Compound	Symmetry	Case	Theory	Remark	²⁷Al quadrupolar coupling constant [MHz]	Integrated spin magnetization in the atom's Voronoi volume [electrons]
wurtzite aluminum nitride	-	Al-site P (PAl), charge -1, spin 1/2, about Cs symmetry, nucleus: Al with 4 N at 1.87 to 1.90 Å, 5.81 Å from the atom with the most spin, mean of 2 alike	DD-PBE0 on HSE06 geometries	this charge is never the stable one	2.03	0.002
alpha-Al2O3	R-3c	As on Al's site, charge -1, spin 1/2, about C3 symmetry, nucleus: Al with 6 O at 1.89 to 1.95 Å, 3.11 Å from the atom with the most spin	PBEsol on HSE06 geometries	-	1.84	0.000